[MACE-MPA-0 (machine-learned potential)] monoclinic O3PdSr (C2/m): G_Hill = 31.28 GPa, VRH Young's modulus = 83.71 GPa, ν (Hill average) = 0.338, polycrystalline P-wave velocity = 4.734 km/s, polycrystalline shear wave velocity = 2.341 km/s, Debye temperature (elastic) = 323.9 K